Simulation summary

compound & space group & theory & mean atomic volume [Å³ per atom] \\
\hline
SrZn₂P₂ & P-3m1, #164 & GGA-PBEsol & 19.9 \\